First-principles data

Compound, Symmetry, System, Theory, Remark, Result
4H-silicon carbide, -, "beryllium on the silicon site, 4H structure, h site of the Si sublattice, defect charge -2, 1 × 10^20 defects per cm³, scattering by free carriers omitted, mean over directions", PBEsol (partly with r2SCAN force constants) + T-matrix and Boltzmann transport, the same calculation in r2SCAN missed its lab check on dopants that give free carriers; the defect's scattering is probably a little low; the change in the bonds probably reaches beyond the atoms calculated, lattice thermal conductivity at 300 K with defect scattering from force-constant changes only 320 W/m·K
aluminum nitride, -, "manganese on the aluminum site, isotropic average, defect density 1e20 cm-3, +2 charge state, 2 unpaired spins, electron-phonon scattering not included", HSE06 (partly with r2SCAN force constants) + T-matrix and Boltzmann transport, the same calculation in r2SCAN missed its lab check on dopants that give free carriers; leaves out scattering by the defect's spin or reorientation, lattice thermal conductivity κL at 300 K in the mass-only approximation for defect scattering 230 W/m·K
cubic BAs, F-43m, "F on As's site, neutral, F relaxed off the site, 1e20 defects/cm³", r2SCAN + T-matrix and Boltzmann transport, this method missed its lab check, "lattice thermal conductivity (T = 300 K, boundary mean free path Λb = 20 nm) 15.7 W/m·K; lattice thermal conductivity (T = 300 K, boundary mean free path Λb = 100 nm) 33.0 W/m·K; lattice thermal conductivity (T = 300 K, boundary mean free path Λb = 1000 nm) 52.4 W/m·K"
β-gallium oxide, -, "boron on the gallium site, Ga(tet) site, q = 0, off-center B, N_def = 1e20 cm⁻³, isotropic average", PBEsol (partly with r2SCAN force constants) + T-matrix and Boltzmann transport, the same calculation in r2SCAN missed its lab check, lattice thermal conductivity κL at 300 K in the mass-only approximation for defect scattering 16.2 W/m·K; lattice thermal conductivity at 300 K with defect scattering from force-constant changes only 14.1 W/m·K
monoclinic ZrO2, P21/c, "Sb on Zr's site, charge +1, no free-carrier scattering, 1e20 defects/cm³, averaged over directions", r2SCAN + T-matrix and Boltzmann transport, this method missed its lab check on dopants that give free carriers; the defect's scattering is probably a little low; the host's anharmonic force constants fit less well than usual, lattice thermal conductivity at 300 K with defect scattering from force-constant changes only 8.93 W/m·K
zinc-blende InP, F-43m, "Si on P's site, charge -1, no free-carrier scattering, 1e20 defects/cm³", PBEsol (partly with r2SCAN force constants) + T-matrix and Boltzmann transport, the same calculation in r2SCAN missed its lab check on dopants that give free carriers; the defect's scattering is probably a little low; the change in the bonds probably reaches beyond the atoms calculated, lattice thermal conductivity at 300 K with defect scattering from force-constant changes only 38.3 W/m·K
bixbyite indium oxide, -, "aluminum on the indium site, In(S₆) site, charge q = 0, n_def = 1e20 cm⁻³", HSE06 (partly with r2SCAN force constants) + T-matrix and Boltzmann transport, the same calculation in r2SCAN missed its lab check, "lattice thermal conductivity (T = 300 K, boundary mean free path Λb = 20 nm) 3.62 W/m·K; lattice thermal conductivity (T = 300 K, boundary mean free path Λb = 100 nm) 5.92 W/m·K; lattice thermal conductivity (T = 300 K, boundary mean free path Λb = 1000 nm) 9.79 W/m·K"
gallium phosphide, -, "antimony on the phosphorus site, electrically neutral", HSE06 (partly with r2SCAN force constants) + T-matrix and Boltzmann transport, the same calculation in r2SCAN missed its lab check, "kL (300 K, defect conc. 1e17 cm⁻³) 113 W/m·K; κL at 300 K with 1 × 10¹⁸ defects/cm³ 107 W/m·K; κ_lat(300 K) at a defect concentration of 1×10¹⁹ cm⁻³ 81.1 W/m·K; κ_latt(300 K) at a defect concentration of 1×10²⁰ cm⁻³ 44.2 W/m·K; κ_lat(300 K) at a defect concentration of 1×10²¹ cm⁻³ 19.3 W/m·K"
aluminum arsenide, -, "tungsten on the aluminum site, 1 × 10^20 defects per cm^3, each with charge +1 and 2 unpaired electrons, no phonon scattering by free carriers", r2SCAN + T-matrix and Boltzmann transport, this method missed its lab check on dopants that give free carriers; the defect's scattering is probably a little low; leaves out scattering by the defect's spin or reorientation, lattice thermal conductivity at 300 K with defect scattering from force-constant changes only 68.8 W/m·K
beta-silicon nitride, -, "phosphorus on the silicon site, charge state +1, free-carrier scattering neglected, defect concentration 1 × 10²⁰ cm⁻³, directionally averaged", HSE06 (partly with r2SCAN force constants) + T-matrix and Boltzmann transport, the same calculation in r2SCAN missed its lab check on dopants that give free carriers; the defect's scattering is probably a little low; this method makes the pure crystal's conductivity far too high, lattice thermal conductivity at 300 K with defect scattering from force-constant changes only 185 W/m·K
bromellite (beryllium oxide), -, "boron on the beryllium site, q = -1, B relaxed off-site, no electron–phonon scattering, defect density 1e20 cm⁻³", r2SCAN + T-matrix and Boltzmann transport, this method missed its lab check on dopants that give free carriers; the defect's scattering is probably a little low, in-plane (⊥ c) lattice thermal conductivity at 300 K 127 W/m·K; lattice contribution to the thermal conductivity in the c direction at 300 K 147 W/m·K
C, Fd-3m, "Zn on C's site, charge +1, 3 unpaired electrons, no free-carrier scattering", r2SCAN + T-matrix and Boltzmann transport, this method missed its lab check on dopants that give free carriers; leaves out scattering by the defect's spin or reorientation, "kL (300 K, defect conc. 1e17 cm⁻³) 2320 W/m·K; κL at 300 K with 1 × 10¹⁸ defects/cm³ 2180 W/m·K; κ_lat(300 K) at a defect concentration of 1×10¹⁹ cm⁻³ 1570 W/m·K; κ_latt(300 K) at a defect concentration of 1×10²⁰ cm⁻³ 587 W/m·K"